First-principles data

| compound | symmetry | case | theory | remark | result |
|---|---|---|---|---|---|
| tetragonal Cl2 Cs2 F4 Rh1 | I4/mmm, #139 | (100) surface plane, 6.9 Å thick | r2SCAN+D3(BJ)-ATM | - | magnetic moment 0.11 μB per atom |
| Tl2ZnF4 | I4/mmm | (100) surface, 4.1 Å film | r2SCAN | - | ionization energy 6.76 eV |
| orthorhombic Al3 Co3 Ti2 W1 | Amm2, #38 | - | optB88-vdW | - | density of states within about 0.4 eV of the Fermi level 0.750 states/eV per atom |
| cubic ordered Ba0.5Ca0.5Mg0.5Zn0.5 | F-43m, #216 | neutral Zn vacancy defect, calculated in a cell of 32 atoms | SOGGA | - | density of states within about 0.4 eV of the Fermi level 0.840 states/eV per atom |
| cubic Ca1 Cu1 Ga1 La1 | F-43m, #216 | (110) surface plane, 10.2 Å thick | r2SCAN+SOC | - | work function 3.01 eV |
| monoclinic Ir1 V9 | C2/m, #12 | (100) surface plane, 12.0 Å thick | LDA | - | work function 3.53 eV |
| tetragonal Al2 Cu1 Ir2 Ni1 Zr2 | P-4m2, #115 | - | PBEsol | - | bulk modulus 187 GPa |
| Mo2 S5 Te1 W1 | - | neutral S vacancy defect (site 5 of 5) in a sheet, calculated in a cell of 27 atoms | r2SCAN | doubtful | ionization energy 5.20 eV |
| rhombohedral ordered Ba0.5Sr0.5Te | R3m, #160 | Sb replacing Te (site 2 of 2), 1/14 substitution | BLYP+D3 | - | net spin moment of the cell 1 μB; largest spin moment on one atom 0.615 μB |
| Y3Co2Ni | P4/mmm | (110) surface, 4.7 Å film | r2SCAN+rVV10 | - | spin polarisation near the Fermi level 2.38 %; largest spin moment on one atom 1.472 μB |
| SrCaHgP2 | Cmc21 | Na substituting for Sr, 1 in 6 | r2SCAN | - | lattice constant a 4.227 Å; lattice constant b 16.93 Å; lattice constant c 6.917 Å; mean distance from the doped site to its 5 nearest neighbours 3.155 Å; change in volume per atom -0.417 % |
| tetragonal C1 Cr1 Hf1 N1 | P4/mmm, #123 | P replacing C, 1/8 substitution | MACE-MPA-0 (machine-learned potential) | - | substitution energy 1.62 eV |